Computed values

gold tin antimonide (Au2SnSb2) in R-3m, no. 166, neutral interstitial Cu atom, supercell of 35 atoms by DFT-r2SCAN => displacement d_max of the most displaced host atom 0.139 Å
Sc-Pd-Ga compound ScPd6Ga2 in C2/m, no. 12, (110) face, 7.7 Å thin film by DFT-PBEsol => theoretical energy band gap 0.00 eV
calcium magnesium sulfide (CaMg2S3) in P-3m1, no. 164 by DFT-r2SCAN => E_form -1.93 eV per atom
Ti-Ir-Al compound TiIr4Al5 in P4/mmm, no. 123, (110) face, 8.3 Å thin film by mBEEF (remark: doubtful: it includes the strain energy of another functional's geometry) => specific surface energy 2.25 J/m²
strontium palladium zinc silicide (Sr2Pd3ZnSi4) in C222, no. 21, Pd-site Ni (4-fold site), 1/9 substitution by r2SCAN+rVV10 (remark: doubtful: it includes the strain energy of another functional's geometry) => energy of substitution 0.74 eV
Pd7InSb2As2 in C2/m, neutral Sb interstitial, 48-atom cell, from the pure elements by DFT-PBEsol => energy of formation 0.45 eV
potassium lead zirconium selenide (K2PbZrSe4) in P2/m, no. 10, K-site Rb (site 1 of 2), 1/8 substitution by DFT-r2SCAN => a-axis lattice constant 7.477 Å, cell length b 4.139 Å, cell parameter along the c axis 7.901 Å, mean dopant–neighbour distance over the 6 closest atoms 3.463 Å, relative variation of the volume per atom 0.633 %
cinnabar (HgS) in P3_221, no. 154, Hg-site Pb, 1/12 substitution by DFT (LDA) (remark: doubtful: it includes the strain energy of another functional's geometry) => energy of substitution -0.44 eV
Hf2Ti3Rh in R-3m, neutral Ti vacancy, 24-atom cell by WC => mean density of states in a window of roughly ±0.4 eV centred on EF 1.237 states/eV per atom
ScTeI, 2D form by DFT-PBEsol => ionization energy 5.13 eV
Mn4Fe2PtNi3 in P4mm, (110) surface, 4.0 Å film by HISS (remark: doubtful: it includes the strain energy of another functional's geometry) => specific surface energy 0.59 J/m²
titanium selenide (Ti2Se3) in R-3c, no. 167, (10-11) face, 7.8 Å thin film by DFT-PBEsol => specific surface energy 1.04 J/m²